Simulation summary

[r2SCAN+DMFT at 600 K with a fixed double counting, paramagnetic] Ti3OsIr (space group I4mm), double counting: fixed, bands: r2scan, kelvin: 600: energy gap from paramagnetic DMFT = 0.0 eV, mass renormalisation factor within DMFT = 1.09, DMFT Sommerfeld coefficient C_el/T per formula unit = 4.3 mJ/(mol K²), largest dynamically screened local magnetic moment along a single axis in the paramagnetic phase (DMFT) = 0.07 μ_B, max. local √⟨m_z²⟩ (DMFT) = 1.59 μ_B